Calculated properties

Formula  Space group  System  Method  Result
tetragonal Ba2Au4Ga3Sb  #115  As_Sb, 1/4 substitution  N12  DOS within ~0.4 eV of E_F 0.508 states/eV per atom
orthorhombic NbRuAu  #63  neutral V_Au, 36-atom host supercell, chemical potentials taken from the elemental phases  PBEsol  energy of formation 1.14 eV
tetragonal Au2Ag  #139  -  r2SCAN  DOS within ~0.4 eV of E_F 0.264 states/eV per atom
tetragonal CaPtPdGa2  #119  -  BEEF-vdW  DOS within ~0.4 eV of E_F 0.492 states/eV per atom